Simulation summary

| crystal | symmetry | case | theory | remark | result |
|---|---|---|---|---|---|
| RhSi (rhodium silicide) | P213 | stoichiometric compound | PBEsol + transition-state theory with r2SCAN vibrations | the same calculation in r2SCAN missed its lab check on diffusion in compounds; a lower path may exist | diffusion activation energy Q at 300 °C for net transport of entire formula units (not tracer diffusion) 3.75 eV; log10[D_f.u. (cm² s⁻¹)] for net mass transport of complete formula units, not tracer diffusion, at 100 °C -50.3; log10[D_f.u. (cm² s⁻¹)] for net mass transport of complete formula units, not tracer diffusion, at 300 °C -32.6; log10[D_f.u. (cm² s⁻¹)] for net mass transport of complete formula units, not tracer diffusion, at 400 °C -27.7 |
| the gas-phase reaction CH3CH(OH)CH2NCH2 → CH3CHOH + CH2NCH2 | - | - | a collision-limit estimate on r2SCAN-D4//PBE0-D3(BJ) with Lindemann falloff | not checked against measurements | log10 of the upper limit to the rate constant in s⁻¹ at 300 °C in 100 Pa of N2 -4.6 |
| the sublimation 1/2 Cu2(C10H21N2)2(s) → CuC10H21N2(g) (C10H21N2 has SMILES CCC(C)N=C(C)[N-]C(C)CC) | - | molecular crystal, space group C2/c, 2 formula units per primitive cell, an ordered model of a disordered crystal | rev-vdW-DF2 | this method missed its lab check on differences between like compounds; probably too high, as the crystal has no thermal expansion or disorder; the crystal's structure is less sure, from a coarse mesh; a very soft mode may overstate the entropy and pressure | molar sublimation entropy Δ_subS_m(298 K, 1 bar) 254 J/(mol K) |
| SnCl3I → SnCl2I + Cl (gas phase) | - | - | PBE0-D3(BJ)//ωB97X-D3(BJ) | not checked against measurements | energy required to break the bond at T = 0 K 3.41 eV |
| surface-bound CH3CH2CH2 on (10-11)-oriented hexagonal MoSi2 with silicon termination | - | - | r2SCAN+rVV10//rev-vdW-DF2 | the same calculation in rev-vdW-DF2 missed its lab check | formation energy w.r.t. CH4(g) + H2(g) 1.26 eV |
| B4 zinc oxide | - | O self-interstitial (O_{i}), charge 0, C1 but nearly Cs symmetry, local vibrational mode: the highest of 4, mainly a stretch of O-O | HSE06 at r2SCAN's lattice | its lab check passed, but had no case like this | harmonic vibrational frequency 1043 cm^-1 |
| SbMe3 adsorbed on α-cristobalite SiO2(101) with 4.9 single silanols per nm² | - | molecular adsorption, coverage 0.61 nm⁻² | r2SCAN+rVV10 | - | substrate deformation energy E_def,sub 0.12 eV; adsorbate preparation energy 0.01 eV; ΔE_int of the deformed adsorbate and slab -0.62 eV; E_ads,nl (nonlocal dispersion part of the adsorption energy) -0.23 eV |
| the gas-phase dissociation PdCp → Pd + Cp | - | - | PBE0-D3(BJ)//ωB97X-D3(BJ) | not checked against measurements; a structure keeps a stray imaginary mode | energy required to break the bond at T = 0 K 1.87 eV |
| monoclinic HfO2 | P21/c | F on O's site next to N on O's site, charge +1, spin 1/2, on the O site with 3 Hf at a mean 2.08 Å and the O site with 3 Hf at a mean 2.08 Å, about C1 symmetry, nucleus: Hf with 6 O at 2.04 to 2.23 Å and 1 N at 2.12 Å, 2.12 Å from the atom with the most spin | DFT-HSE06 | this charge is never the stable one; the isotropic part lacks core polarization | Hf-177 isotropic HFCC -24.4 MHz; ¹⁷⁷Hf anisotropic hyperfine parameter b (A∥ = a + 2b) -0.83 MHz |
| amorphous In-Ga-Zn-O (In:Ga:Zn = 2:1:1) | - | In atom (bonded to 6 O; 3.87 Å from the defect) (the lower in coupling of 2 such) at an O vacancy holding two H (charge 0; as two H on metals; the missing O was bonded to 2 In and 2 Zn; nearest metals Zn at 2.0 Å, In at 2.1 Å, In at 2.2 Å, Zn at 2.5 Å and Zn at 3.4 Å) | HSE06 on r2SCAN geometries | such values missed their lab check, which had only other elements; a learned potential made the glass | ¹¹⁵In NMR quadrupolar coupling parameter C_Q -90 MHz |
| aqueous cleavage of the Si-B bond of Si(OH)3-BH3⁻ (a cluster model of boron-doped silicon) by HF2⁻ | - | 3 additional explicit water molecules, 1 M etchant, direct pathway without adduct formation | r2SCAN-D4/SMD//B3LYP-D4 | this method missed its lab check; the change with temperature is unreliable; continuum solvation is poor at so high a charge | log₁₀(k_TST/s⁻¹) per bond (80 °C, [etchant] = 1 M) -0.5 |
| initially clean amorphous InGaZnO4 with 3.4 O atoms per nm² each replaced by 2 F | - | in-plane supercell area: 1.16 nm2 | r2SCAN+rVV10 | a rebuilt layer, which a real surface needn't reach; one patch of a glass that a learned potential made | mean net atomic charge (Bader) before modification, surface In that gains 1 added F neighbours 1.90 e; mean Bader charge of surface In bonded to 1 added F, after modification 1.96 e; starting mean length of the surviving In–O back bonds at surface In to which 1 added F will be bonded 2.125 Å; mean In–O back-bond length after modification, intact back bonds of surface In bonded to 1 added F 2.115 Å |
| bare RuAl(110) | - | O atom (bonded to Al and 2 Ru of the surface; one of 3 alike) of reacted O3 (split into 3 × O (on Al and Ru)), coverage 1.00 per nm² | r2SCAN ΔSCF on r2SCAN+rVV10 geometries | its lab check passed, but had no case like this; other products may be lower | O 1s XPS peak position on a Fermi-referenced binding-energy scale calibrated with one measured line 529.68 eV |
| clean anatase TiO2(101) | - | F atom (in F5Mo; bonded to Mo; F-Mo 1.81 Å; one of 2 alike) of reacted MoF6 (split into F5Mo (on O and Ti) and F (on Ti)), areal coverage of 0.86 per square nanometer | r2SCAN+rVV10 | other products may be lower | perpendicular height above the outermost heavy atom of the adsorbate-free substrate 2.7 Å |
| one Ta atom on a free-standing 1H-MoS2 monolayer with a top-bottom S vacancy pair at the closest possible separation | - | at its landing site | r2SCAN+rVV10 | this method missed its lab check | atom-to-midplane distance of the sheet 1.72 Å |
| amorphous Si28B24N54C8H10 cell representing SiBCN with 8 at.% H | - | reaction B-C + H2 → B-H + H-C of one molecule with one B-C bond, at one 1.42 Å bond picked for a low product, with the attacked B bonded to 1 N and 1 C, and the leaving C to 1 B and 2 Si at angles of 117° and 125° to the bond | PBE0-D3(BJ) on r2SCAN+rVV10 geometries | the same calculation in r2SCAN+rVV10 missed its lab check on reaction energies; the glass is a bond-switching model; other bonds change too; this glass's gap and easiest reactions may be those of defects; the attacked bond doesn't fully break | ΔE_rxn (vs. free molecule + empty glass, negative = favourable) -1.52 eV |
| amorphous In-Ga-Zn oxide (In:Ga:Zn = 4:2:3) | - | Ga atom (bonded to 4 O; 3.68 Å from the defect) at an O vacancy holding one H (charge -1; as H on metal; the missing O was bonded to 3 In; nearest metals In at 1.4 Å, In at 2.1 Å, In at 2.3 Å, Zn at 2.9 Å and Zn at 3.3 Å) | DFT-r2SCAN | such values missed their lab check; a learned potential made the glass; it may ionize in a larger cell; metals trap two of the electrons, and in HSE06 such forms are almost never as stable as charge +1; the sign means little, as η is near 1 | quadrupole interaction constant C_Q of the ⁷¹Ga nucleus 15.8 MHz; quadrupolar asymmetry parameter η_Q 0.94 |
| Cl-passivated Si(001)-2×1 | - | band of the Ge-Cl stretch of Cl bonded to Ge (one mode per cell) at the reacting site before the step GeH4(g) + Cl* → GeH3* + HCl(g) (at a surface Ge atom next to Si), slab model with a cell area of 2.4 nm² | DFT-PBEsol | - | d_avg of the bonds involved in the stretching mode 2.167 Å |
| near-interface oxygen vacancy in the a-HfO2/a-In2O3 stack with 2 Y substituted for 2 Hf next to the vacancy | - | d_int = 0.0 Å (in a-HfO2, from interface #1) | DFT-r2SCAN | one site in one model; shallow levels aren't counted | q for E_VBM ≤ E_F ≤ E_CBM in a-In2O3 0.00 e |
| gaseous Pt(PF3)4⁻ | - | doublet, anion of: tetrakis(trifluorophosphine)platinum | ωB97X-D3(BJ) | - | net Hirshfeld charge on the Pt atom -0.03 e; least positive Hirshfeld charge on one trifluorophosphine ligand -0.57 e; most positive Hirshfeld charge on one trifluorophosphine ligand -0.13 e; unpaired spin population on platinum from Hirshfeld analysis 0.06; lowest Hirshfeld spin population on one trifluorophosphine ligand 0.02; highest Hirshfeld spin population on one trifluorophosphine ligand 0.86 |
| a-In-Zn-O (cation ratio In:Zn = 1:2) | - | O atom (bonded to 1 In and 3 Zn; 2.86 Å from the defect) at an O vacancy (charge 0; the missing O was bonded to 1 In and 3 Zn; nearest metals In at 1.3 Å, Zn at 1.7 Å, Zn at 2.4 Å, Zn at 2.6 Å and Zn at 3.5 Å) | LAK on r2SCAN geometries | such values missed their lab check; a learned potential made the glass | ¹⁷O quadrupole coupling C_Q (eQV_zz/h) 2.25 MHz |
| Cu_4 cluster on the clean InP(110) surface | - | lowest-energy structure found, unreacted with the surface | DFT-PBEsol | the same calculation in r2SCAN+rVV10 missed its lab check; an atom lies within the surface; includes the cost of raising sunken adatoms to the surface; rests on an intact structure that is metastable against reacting with the surface | binding energy per atom relative to isolated adatoms (positive = bound) 0.52 eV |
| ZrO2 with vanadium on 12.5% of its cation sites and charge-compensating vacancies on 3.12% of its cation sites, in the polar orthorhombic Pca2_1 phase | - | zero external stress, single Zr27V4O64 SQS cell, lowest-lying free (unconstrained) switching path found, 32-f.u. cell | DFT-PBEsol | not checked against measurements | switching barrier E_b 29.6 meV per formula unit |
| AlN(0001) surface with hydrogen adatoms | - | reaction AlCl3(g) + H* → AlCl2* + HCl(g) (exchange with a surface group; the molecule's Cl atom bonds to the surface group's H atom, and the rest of the molecule stays on the surface) at a surface Al atom, H on 3 of every 4 surface atoms, 1.00 nm² slab cell | HSE06-D3(BJ)//r2SCAN+rVV10 | not checked against measurements | adsorption energy before reaction (negative if bound) -3.33 eV; reaction energy after desorption of the gaseous product, relative to the separated reactants -0.76 eV; E(adsorbed products) − E(separated reactants), before desorption -1.11 eV; desorption energy of the gas-phase product 0.35 eV |
| gas-phase reaction GeCl3(OEt) → GeCl2(OEt) + Cl | - | - | a collision-limit estimate on r2SCAN-D4//PBE0-D3(BJ) | not checked against measurements | log10 of an upper bound on the high-pressure rate constant in s⁻¹ at 200 °C -23.1; log10 of an upper bound on the high-pressure rate constant in s⁻¹ at 300 °C -16.1; log10 of an upper bound on the high-pressure rate constant in s⁻¹ at 400 °C -11.1 |
| one Cl2 molecule on free-standing monolayer h-BN with a ten-atom hole (two fused rings) whose 8 rim atoms each carry one H | - | the relaxed defect's two sides differ, and one is called the upper, in its well within the opening | r2SCAN+rVV10 | the molecule can also react with the sheet | height of its centre of mass above the sheet's mid-plane -0.21 Å; in-plane separation between the molecular center of mass (COM) and the center of the defect 0.19 Å; acute angle between the molecule's axis and the sheet's normal 23 degrees; Bader charge q of the molecule 0.00 e; min. r(Cl_mol···H_sheet) 2.55 Å; Cl-Cl bond length in the molecule 1.976 Å |
| the gas-phase dissociative ionization e⁻ + TeMe(NCO) → Te(NCO) + CH3⁺ + 2 e⁻ | - | - | ωB97M-V//ωB97X-D3(BJ) | not checked against measurements | 0 K thermochemical threshold energy 11.95 eV |
| CHF3 adsorbed on hydroxylated hexagonal La2O3(0001), with 10.0 OH per nm² | - | coverage 0.83 per nm², intact | HSE06-D3//r2SCAN+rVV10 | not checked against measurements; one of several forms of this termination; the surface is metastable, as it has a lower form | adsorption energy E_ads (negative = exothermic) -0.39 eV |
| aqueous [Cd(C3H4N2)(OH)(H2O)4]⁺ | - | octahedral, singlet, ligand bound by 1 ring N, protonated at ring N; ligand, in any protonation state: imidazole | ωB97M-V/SMD//B3LYP-D4 with no outer waters | - | Cd charge in Knizia's intrinsic atomic orbital scheme 1.54 e; intrinsic atomic orbital charge on the imidazole ligand 0.13 e; IAO fragment charge of the hydroxido ligand -0.82 e; average H2O ligand charge (IAO) 0.04 e; IAO partial charge of the most positively charged hydrogen atom 0.425 e |
| single C atom adsorbed on monolayer WSe2 | - | - | r2SCAN+rVV10 | not checked against measurements; the adatom is metastable, as it's lower once it enters or rearranges the surface | ΔE_ads from the free atom (negative = exothermic) -3.949 eV |
| amorphous In-Ga-Zn-O (In:Ga:Zn = 4:1:1) | - | Zn atom (neighbours O at 1.92, 1.93, 1.99 and 2.01 Å; nearest metal Zn at 2.94 Å), sample 1, generated by quenching, no defect introduced | r2SCAN ΔSCF | not checked against measurements; a learned potential made the glass | ΔE_B(Zn 2p) with respect to the pristine-film Zn average -0.19 eV |
| beta-silicon nitride | - | Si self-interstitial (Si_{i}), total magnetic moment 1 μB for q = -3 and 0 μB for q = -4, metastable configuration at q = -3 | HISS | an unsure charge correction; such values missed their lab check | PL FWHM (0 K, hole capture, initial charge -4) 0.63 eV |